[LDA] (001) In surface (I4/mmm), 6.8 Å film (remark: doubtful): work function = 4.35 eV; vs measured: In (I4/mmm): work function 4.09 eV (polycrystal, photoelectric effect)